{"formula": "O vacancy near the amorphous ZrO2/amorphous Al2O3 interface", "case": "0.1 Å into the amorphous Al2O3 from interface 1, at a site bonded to 2 Al + 1 Zr", "xc": "r²SCAN", "remark": "one site in one model; the glass itself may hold the carrier; includes a wider rearrangement of the stack; not converged with the cell's size; a lower structure may be missing; the same calculation in HSE06 missed its lab check", "+2/0 CTL referenced to the VBM of amorphous ZrO2 [eV]": 3.32}